Simulation summary

compound & system & theory & remark & result \\
\hline
amorphous SiO2 surface with an OH density of 4.1 nm⁻² & reaction C2H5O* → C2H4 + OH* at a full inhibitor layer of ethanol (bound by EtOH + OH* → C2H5O* + H2O; 3.4 per nm²), 1.45 nm² of surface per supercell & transition-state theory on rev-vdW-DF2//r2SCAN+rVV10 & r2SCAN+rVV10 missed its lab check on layers' densities and losses; one patch of a glass that a learned potential made; the slab has a lower form; with estimated vibrations & log10 of net reaction events per site per second at 150 °C, disregarding competing reactions -14.4; log10 of net reaction events per site per second at 250 °C, disregarding competing reactions -9.2; log10 of net reaction events per site per second at 350 °C, disregarding competing reactions -5.7; log10 of net reaction events per site per second at 450 °C, disregarding competing reactions -3.1 \\
amorphous WO3 with 4.1 OH per nm² (a model of tungsten's native oxide) & reaction [C4H9O3P]H* + Ru(EtCp)2 → [C4H9O3P]Ru(EtCp)* + EtCpH (Ru(EtCp)2 = bis(ethylcyclopentadienyl)ruthenium) at a full inhibitor layer of butylphosphonic acid (bound by BuPO3H2 + OH* → PC4H10O3* + H2O; 1.4 per nm²), less one molecule per cell,, 1.46 nm² cell, gas at 10 Pa & transition-state theory on HSE06-D3(BJ)//r2SCAN+rVV10 & not checked against measurements; one patch of a glass that a learned potential made; the product can fall back, so it assumes a further step that takes 1 s; with estimated vibrations & log10 of net reaction events per site per second at 150 °C, disregarding competing reactions -19.4; log10 of net reaction events per site per second at 250 °C, disregarding competing reactions -13.8; log10 of net reaction events per site per second at 350 °C, disregarding competing reactions -11.0 \\
a-Si3N4 with an areal density of 4.3 per nm² for NH2 and 4.3 per nm² for NH & reaction Mo(CO)6 → Mo(CO)5* + CO at a full inhibitor layer of HCOOH (bound by HCOOH + NH2* → CHO2* + NH3; 4.3 per nm²), 10 Pa gas pressure, 1.16 nm² cell & transition-state theory on optB88-vdW//r2SCAN+rVV10 & not checked against measurements; an unconfirmed saddle; its edge-sharing tetrahedra may be unusually reactive; one patch of a glass that a learned potential made; the separated products may be too high; the slab has a lower form; with estimated vibrations & log10 of net reaction events per site per second at 150 °C, disregarding competing reactions -7.9; log10 of net reaction events per site per second at 250 °C, disregarding competing reactions -6.4; log10 of net reaction events per site per second at 350 °C, disregarding competing reactions -5.4 \\
amorphous HfO2 surface with an OH density of 6.7 nm⁻² & reaction CF3COOH → O2CCF3* + H*, 10 Pa gas pressure, 1.19 nm² cell & transition-state theory on r2SCAN+rVV10 & this method missed its lab check on sticking probabilities; no saddle was found; one patch of a glass that a learned potential made; other bonds change too; the product can fall back, so it assumes a further step that takes 1 s & log10 of net reaction events per site per second at 150 °C, disregarding competing reactions 4.4; log10 of net reaction events per site per second at 250 °C, disregarding competing reactions 3.0; log10 of net reaction events per site per second at 350 °C, disregarding competing reactions 0.3; log10 of net reaction events per site per second at 450 °C, disregarding competing reactions -1.7 \\
bare Cu(111) slab & reaction [C4H4N]* + HfCp(NMe2)3 → NMe2* + [C4H4N]Hf(C5H5)(NMe2)2* (HfCp(NMe2)3 = (cyclopentadienyl)tris(dimethylamido)hafnium) at a full inhibitor layer of pyrrole (bound by pyrrole → C4H4N* + ½ H2; 4.0 per nm²), 10 Pa gas pressure, 1.48 nm² cell & transition-state theory on optB88-vdW//r2SCAN+rVV10 & not checked against measurements; a surface atom is drawn up, over an unknown barrier; from a constrained structure, not a true saddle; the product can fall back, so it assumes a further step that takes 1 s; with estimated vibrations & log10 of net reaction events per site per second at 150 °C, disregarding competing reactions -10.2; log10 of net reaction events per site per second at 250 °C, disregarding competing reactions -11.2; log10 of net reaction events per site per second at 350 °C, disregarding competing reactions -11.9 \\
bare W(110) slab & reaction [C5H7N2]* + Mo(CO)6 → [C5H7N2]Mo(CO)5* + CO at a full inhibitor layer of 1,3-dimethylimidazol-2-ylidene (bound by IMe → C5H7N2* + ½ H2; 3.4 per nm²), 10 Pa gas pressure, 1.48 nm² cell & transition-state theory on r2SCAN+rVV10 & not checked against measurements; from a constrained structure, not a true saddle; the final products' energy is unknown; with estimated vibrations & log10 of net reaction events per site per second at 150 °C, disregarding competing reactions -38.4; log10 of net reaction events per site per second at 250 °C, disregarding competing reactions -31.6; log10 of net reaction events per site per second at 350 °C, disregarding competing reactions -26.9 \\
wurtzite CoO(0001) with 5.7 bridging OH per nm² (a model of cobalt's native oxide) & reaction O-H* + Ru(EtCp)2 → O-Ru(EtCp)* + EtCpH (Ru(EtCp)2 = bis(ethylcyclopentadienyl)ruthenium), 1.40 nm² cell, gas at 10 Pa & transition-state theory on HSE06-D3(BJ)//r2SCAN+rVV10 & r2SCAN+rVV10 missed its lab check on sticking probabilities & log10 of net reaction events per site per second at 150 °C, disregarding competing reactions -14.0; log10 of net reaction events per site per second at 250 °C, disregarding competing reactions -11.5; log10 of net reaction events per site per second at 350 °C, disregarding competing reactions -9.8; log10 of net reaction events per site per second at 450 °C, disregarding competing reactions -8.5 \\
amorphous Al2O3 with 7.2 OH per nm² & reaction O-H* + MoO2Cl2 → O-MoO2Cl* + HCl at a full inhibitor layer of CF3C2H4SH (bound by CF3C2H4SH + OH* → C3H4SF3* + H2O; 2.7 per nm²), less one molecule per cell,, 1.11 nm² cell, gas at 10 Pa & transition-state theory on HSE06-D3(BJ)//r2SCAN+rVV10 & not checked against measurements; from a constrained structure, not a true saddle; one patch of a glass that a learned potential made; the slab has a lower form; with estimated vibrations & log10 of net reaction events per site per second at 250 °C, disregarding competing reactions -0.8; log10 of net reaction events per site per second at 400 °C, disregarding competing reactions -0.2; log10 of net reaction events per site per second at 550 °C, disregarding competing reactions -0.1 \\
bare Ru(0001) & reaction Ru(dmbd)(CO)3 → C9H9O3Ru* + H* (by C-H scission; Ru(dmbd)(CO)3 = tricarbonyl(2,3-dimethylbutadiene)ruthenium) at a full inhibitor layer of acetylacetone (enol) (bound by Hacac → C5H7O2* + ½ H2; 2.5 per nm²), 1.57 nm² cell, gas at 10 Pa & transition-state theory on rev-vdW-DF2//r2SCAN+rVV10 & not checked against measurements; a product has no bond to the surface, and might desorb; an unconfirmed saddle; assumes that the H is carried off; its electronic state is in doubt; with estimated vibrations & log10 of net reaction events per site per second at 150 °C, disregarding competing reactions -16.7; log10 of net reaction events per site per second at 250 °C, disregarding competing reactions -14.1; log10 of net reaction events per site per second at 350 °C, disregarding competing reactions -12.2 \\
Si(100)-(2×1), with one H on each dimer atom & reaction SiMe3(NMe2) → SiMe3* + NMe2* (opening one of the surface's Si-Si bonds; SiMe3(NMe2) = (dimethylamino)trimethylsilane), 1.18 nm² cell, gas at 10 Pa & transition-state theory on rev-vdW-DF2//r2SCAN+rVV10 & this method missed its lab check on sticking probabilities; the product can fall back, so it assumes a further step that takes 1 s; with estimated vibrations & log10 of net reaction events per site per second at 150 °C, disregarding competing reactions -22.1; log10 of net reaction events per site per second at 250 °C, disregarding competing reactions -18.2; log10 of net reaction events per site per second at 350 °C, disregarding competing reactions -16.3; log10 of net reaction events per site per second at 450 °C, disregarding competing reactions -16.0 \\
bare TiN(100) & reaction Ru(dmbd)(CO)3 → Ru(CO)3* + dmbd* (Ru(dmbd)(CO)3 = tricarbonyl(2,3-dimethylbutadiene)ruthenium) at a full inhibitor layer of acetylacetone (enol) (bound by Hacac → C5H7O2* + ½ H2; 3.4 per nm²), 1.78 nm² cell, gas at 10 Pa & transition-state theory on optB88-vdW//r2SCAN+rVV10 & not checked against measurements; from a constrained structure, not a true saddle; its electronic state is in doubt; the final products' energy is unknown; with estimated vibrations & log10 of net reaction events per site per second at 150 °C, disregarding competing reactions -72.9; log10 of net reaction events per site per second at 250 °C, disregarding competing reactions -59.6; log10 of net reaction events per site per second at 350 °C, disregarding competing reactions -50.6 \\
amorphous MoO3 slab with a surface OH density of 4.1 per nm², modeling the native oxide on molybdenum & reaction MoF6 → MoF5* + F* (with one of the surface's OH pulled off it and onto the Mo, so that the unit has no bond to the surface), 10 Pa gas pressure, 1.46 nm² cell & transition-state theory on rev-vdW-DF2//r2SCAN+rVV10 & this method missed its lab check on sticking probabilities; a product has no bond to the surface, and might desorb; from a constrained structure, not a true saddle; one patch of a glass that a learned potential made; the product can fall back, so it assumes a further step that takes 1 s; with estimated vibrations & log10 of net reaction events per site per second at 150 °C, disregarding competing reactions -7.7; log10 of net reaction events per site per second at 250 °C, disregarding competing reactions -8.6; log10 of net reaction events per site per second at 350 °C, disregarding competing reactions -9.2; log10 of net reaction events per site per second at 450 °C, disregarding competing reactions -9.6 \\
amorphous TiO2 with 4.1 OH per nm² & reaction O-H* + Ru(dmbd)(CO)3 → O-Ru(CO)3(dmbd·H)* (Ru(dmbd)(CO)3 = tricarbonyl(2,3-dimethylbutadiene)ruthenium), 1.46 nm² cell, gas at 10 Pa & transition-state theory on rev-vdW-DF2//r2SCAN+rVV10 & this method missed its lab check on sticking probabilities; a lower path may exist; one patch of a glass that a learned potential made; the product can fall back, so it assumes a further step that takes 1 s & log10 of net reaction events per site per second at 150 °C, disregarding competing reactions -10.8; log10 of net reaction events per site per second at 250 °C, disregarding competing reactions -11.6; log10 of net reaction events per site per second at 350 °C, disregarding competing reactions -12.2; log10 of net reaction events per site per second at 450 °C, disregarding competing reactions -12.6 \\